Formula; Space group; System; Theory; Remark; Quadrupole coupling eQVzz/h of ¹⁷O [MHz]; Net spin on the atom (in its Voronoi cell) [electrons]
quartz (silica); P3221, No. 154; pair made of O-site N and H in an interstitial position (N_{O}–H_{i}), charge -1, spin 1/2, about C1 symmetry, nucleus: O with 2 Si at 1.60 to 1.62 Å, 3.63 Å from the atom with the most spin; r²SCAN on HSE06 geometries; this charge is never the stable one; -5.05; 0.007